DFT results

r2SCAN gives CaNi₂Si [P6₃/mmc] a mean Bader effective charge QB of Ca of 1.40 e, a mean Bader effective charge QB of Ni of -0.64 e and a mean Bader effective charge QB of Si of -0.11 e.